1. Ag2SiSe3 (Cmc21), (100) surface, 12.0 Å film: r²SCAN electron affinity (EA) 4.08 eV
2. CoPt2Ni2 (No. 107), substitutional Ag on the Pt site (next to 4 Co, 4 Ni and 4 Pt), 1 of 10 replaced: GGA-PBEsol energy of substitution 0.97 eV
3. VMo (No. 227), (110) surface, 12.9 Å thick: r²SCAN avg. NN distance r_NN 2.601 Å, slab thickness d between the centres of the outermost atoms 10.70 Å, shortest interatomic distance 2.571 Å
4. Ca2HfPbO6 (No. 14), (010) surface, 8.7 Å thick: r²SCAN E_vac − E_VBM 6.45 eV
5. Pt2Pd5 (No. 12): PET-OMAD-S (machine-learned potential) shear modulus (VRH average) 46.91 GPa, VRH-averaged elastic modulus E 131.5 GPa, Poisson's ratio (Voigt–Reuss–Hill average) 0.402, longitudinal sound velocity v_l (polycrystalline) 4.375 km s⁻¹, transverse sound velocity v_t of the polycrystalline aggregate 1.771 km s⁻¹, Debye characteristic temperature from elastic data 244.1 K
6. Mg2Zn3Al (R-3m), Li substituting for Zn, 1 in 12: r²SCAN lattice parameter a 5.209 Å, unit-cell edge length c 12.75 Å, avg. dopant–NN distance (6 neighbors) 2.597 Å, ΔV/V (per-atom volumes) -0.038 %
7. Hf4ZnGa (P4/mcc), Tl substituting for Ga, 1 in 4: r²SCAN electronic DOS in a window of about ±0.4 eV centered on the Fermi energy 1.044 states/eV per atom
8. Sc2CrH6 (No. 225), substitutional vanadium on the Cr site, 1 of 4 replaced: PET-OMat-S (machine-learned potential) energy of substitution 0.59 eV
9. NaTi5Se8 (No. 12), neutral Se vacancy defect (site 4 of 4), calculated in a cell of 28 atoms: r²SCAN electronic DOS in a window of about ±0.4 eV centered on the Fermi energy 0.703 states/eV per atom
10. Y5InSe4 (I4/m), (100) surface, 9.2 Å film: r2SCAN+D3(BJ)-ATM surface energy σ 1.00 J m-2
11. CaV2O6 (No. 15): GGA-PBEsol lowest optical-branch frequency at the BZ center (negative for an imaginary mode) 38.64 cm⁻¹
12. Rb2TcBr2I4 (No. 12), (001) surface, 12.6 Å thick: MS-B86bl workfunction 5.13 eV